gas-phase reaction Sr(OiPr)2 → SrH(OiPr) + Me2CO by PBE0-D3(BJ)//ωB97M-V (remark: not checked against measurements; the saddle lies below the separated products) → activation enthalpy at 298 K (one step) 124.9 kJ/mol
gas-phase reaction SiH(NMe2)3 + NH3 → SiH(NH2)(NMe2)2 + HNMe2 by r2SCAN-D4//PBE0-D3(BJ) (remark: not checked against measurements; the barrier from the reactants' complex may be much higher) → activation enthalpy at 298 K (one step, from separated reactants) 94.4 kJ/mol
gas-phase reaction SiMe(NMe2)3 + H2O → Si(NMe2)3(OH) + CH4 by ωB97M(2)//PBE0-D3(BJ) (remark: not checked against measurements; the barrier from the reactants' complex may be much higher) → activation enthalpy at 298 K (one step, from separated reactants) 201.3 kJ/mol
gas-phase reaction cyclo[C(CH3)(SiH3)CHCHCHCH] → cyclo[CH(CH3)CHCHCHCH] + SiH2 by ωB97M(2)//ωB97M-V (remark: the same calculation in ωB97M-V missed its lab check on main-group barriers) → activation enthalpy at 298 K (one step) 287.0 kJ/mol
the gas-phase reaction Hf(CH3O)3Cp + SiH(NH2)3 → HfH(CH3O)2Cp + Si(NH2)3(OCH3), second reactant: a molecular model of a hydride on nitride; surface modeled: silicon nitride by r2SCAN-D4//ωB97X-D3(BJ) (remark: not checked against measurements; the saddle lies below the separated products; another of the model's groups binds in the highest saddle, which may lie too low) → activation enthalpy at 298 K (from separated reactants, singlet path) -6.9 kJ/mol
the gas-phase protolysis WF6 + HCl → WClF5 + HF by CCSD(T)//ωB97X-D3(BJ) (remark: the same calculation in ωB97M-V missed its lab check on activation energies; part of the path wasn't followed, so the barrier may be higher; its basis overbinds saddles with such heavy atoms, so the barrier is probably too low) → activation enthalpy at 298 K (from separated reactants, singlet path) 107.5 kJ/mol
gas-phase reaction CoCp(CO)2 + SiCl(OSiH3)3 → CoCl(CO)2 + Si(OSiH3)3(cyclo[CHCHCHCHCH]), second reactant: a molecular model of a chloride; surface modeled: silica by PBE0-D3(BJ)//ωB97X-D3(BJ) (remark: not checked against measurements) → activation enthalpy at 298 K (from separated reactants, singlet path) 174.2 kJ/mol
gas-phase reaction ReO3(OiPr) → ReO3(OH) + propene by PBE0-D3(BJ) (remark: not checked against measurements) → activation enthalpy at 298 K (one step) 178.2 kJ/mol, activation entropy at 298 K and 1 bar (one step) 10 J/(mol K)
the gas-phase reaction SiF3(OMe) → SiHF3 + HCHO by CCSD(T)//PBE0-D3(BJ) (remark: not checked against measurements) → activation enthalpy at 298 K (one step) 345.9 kJ/mol
gas-phase conversion of MoO2Br2 to MoO2(OOH)Br via protonolysis by H2O2 with release of HBr by CCSD(T)//ωB97X-D3(BJ) (remark: the same calculation in ωB97M-V missed its lab check on activation energies; its basis overbinds saddles with such heavy atoms, so the barrier is probably too low) → activation enthalpy at 298 K (from separated reactants, singlet path) 38.0 kJ/mol
gas-phase reaction Hhfac → CF3CCC(CF3)O + H2O, Hhfac: hexafluoroacetylacetone (enol), hfac: hexafluoroacetylacetonate by rev-vdW-DF2//PBE0-D3(BJ) (remark: the same calculation in ωB97M-V missed its lab check on main-group barriers) → activation enthalpy at 298 K (one step) 338.2 kJ/mol
the gas-phase ligand exchange SiCl(CH3)3 + SiH3N(CH3)2 → SiCl(CH3)2(N(CH3)2) + SiH3CH3 by PBE0-D3(BJ)//ωB97X-D3(BJ) (remark: not checked against measurements) → activation enthalpy at 298 K (from separated reactants, singlet path) 166.8 kJ/mol
the gas-phase reaction ZnMe(NEt2) → ZnHMe + EtN=CHMe by PBE0-D3(BJ) (remark: not checked against measurements) → activation enthalpy at 298 K (one step) 166.6 kJ/mol, activation entropy at 298 K and 1 bar (one step) 2 J/(mol K)
gas-phase reaction Al(dmap)I2 → Al(CH3)I2 + CH3N(CH3)CH2CHO, dmap: 1-dimethylamino-2-propoxide by optB88-vdW//PBE0-D3(BJ) (remark: the same calculation in ωB97M-V missed its lab check on main-group barriers; the saddle lies below the separated products) → activation enthalpy at 298 K (one step) 257.3 kJ/mol
the gas-phase reaction Ir(C5Me5)(CO)2 + H2 → IrH(CO)2 + C5Me5H by PBE0-D3(BJ) (remark: not checked against measurements; the saddle lies below the separated products; oxidative addition wasn't searched) → activation enthalpy at 298 K (one step, from separated reactants) 145.3 kJ/mol, activation entropy at 298 K and 1 bar (one step, from separated reactants) -107 J/(mol K)
the gas-phase reaction CH3C(CH2)OH → CH3CCH + H2O by PBE0-D3(BJ) (remark: the same calculation in ωB97M-V missed its lab check on main-group barriers) → activation enthalpy at 298 K (one step) 330.1 kJ/mol, activation entropy at 298 K and 1 bar (one step) 11 J/(mol K)